{"compound": "Pb7S3Se4", "space_group": "C2/m", "system": "Cl replacing S (Cl_S) (site 1 of 2), 1 out of 9", "method": "HSE06", "computed gap between filled and empty levels [eV]": 0.000}
{"compound": "orthorhombic CaGe2O5", "system": "Fe replacing Ge (Fe_Ge) (6-fold site), 1 out of 8", "method": "PBEsol", "computed gap between filled and empty levels [eV]": 0.357}
{"compound": "InAlAsSb", "space_group": "R3m", "system": "Te substituting for Sb (next to 1 Al and 3 In), 1 in 8", "method": "WC", "computed gap between filled and empty levels [eV]": 0.000}
{"compound": "BiSbTe", "space_group": "Pnma", "system": "Si replacing Sb (Si_Sb), 1 out of 8", "method": "PBEsol", "computed gap between filled and empty levels [eV]": 0.000}